DFT results

r²SCAN gives the (20-21) surface of CaCu5 (P6/mmm) a work function of 3.6 eV. r²SCAN predicts that the (112) YPtIn4 surface (#63) has a work function of 4.1 eV.